First-principles data

With r²SCAN with hybrid band edges, we obtain for the interface between amorphous Lu<sub>0.7</sub>Si<sub>0.3</sub>O<sub>1.65</sub> and GaN (remark: a learned potential made the glass; this method failed a lab check: barrier for electrons) a CBO (Lu<sub>0.7</sub>Si<sub>0.3</sub>O<sub>1.65</sub> − GaN) of 2.347 eV.

Calculations on MgSiAs<sub>2</sub>(100) with a PtSn<sub>2</sub>(111) overlayer with r²SCAN+rVV10 with HSE06 band edges (remark: this method failed a lab check: a barrier's change between two metals on one substrate) yield an electron Schottky barrier of 1.02 eV and a hole Schottky barrier of 0.73 eV.

With r²SCAN+rVV10 with HSE06 band edges, we obtain for ZrS<sub>2</sub>(0001) with a PtTe(0001) overlayer (remark: this method failed a lab check: a barrier's change between two metals on one substrate) an electron Schottky barrier of 0.24 eV and a hole Schottky barrier of 1.44 eV.

Calculations on ZnSnAs<sub>2</sub>(110) with a Ti(10-11) overlayer with r²SCAN+rVV10 with HSE06 band edges (remark: this method failed a lab check: a barrier's change between two metals on one substrate) yield an electron Schottky barrier of 0.15 eV and a hole Schottky barrier of 0.50 eV.